Calculated properties

formula & symmetry & system & functional & remark & result & experimental value \\
\hline
rhombohedral Ir4Ni & R-3m, #166 & biaxial ε_∥ = -2%, (0001) plane & PET-OMat-S (machine-learned potential) & - & E(ε) − E(0) 24.98 meV atom⁻¹; mean in-plane stress σ_∥ (positive = tensile) -15.10 GPa & - \\
CdPbSeTe & P3m1 & at 1.5 GPa & r²SCAN+D3(BJ) & - & mean atomic volume 32.1 Å^3/atom & - \\
tetragonal InZr4Cu & P4/mmm, #123 & - & r²SCAN & - & cell length a 3.182 Å; c 12.47 Å; volumetric mass density 7.145 g/cc; average nearest-neighbor distance 3.009 Å; mean interatomic distance between indium and its 12 nearest neighbouring atoms 3.187 Å & - \\
rhombohedral Pt3S2 & R32, #155 & - & HSE & - & mean atomic volume 16.9 Å^3/atom & - \\
rhombohedral Hf2VMo2 & R-3m, #166 & +3.6% uniaxial deformation along [11-20], cell otherwise fixed & GGA-PBEsol & - & calculated E_g 0.00 eV & - \\
orthorhombic gallium(II) sulfide (GaS) & Pnnm, #58 & +1% uniaxial strain parallel to [100] & GGA-PBEsol & - & lowest zone-center optical phonon frequency (negative if imaginary) 62.52 1/cm; one-third of the trace of the high-frequency dielectric tensor 7.333; static refractive index n(0) averaged over directions 2.708 & unstrained GaS (P63/mmc): refractive index 2.715 (at 633 nm); unstrained GaS (hexagonal, P63/mmc): electronic permittivity 6.7 (in the basal plane) \\
tetragonal InGaSb2 & P-4m2, #115 & +1.8% shear deformation between [110] and [001] & PET-MAD-S 1.6 (machine-learned potential) & - & lowest zone-center optical phonon frequency (negative if imaginary) 41.25 1/cm & - \\
Hf2ZrTiN4 & Pmmm & - & SevenNet-l3i5 (machine-learned potential) & without LO-TO splitting & top zone-centre optical mode 524 1/cm & - \\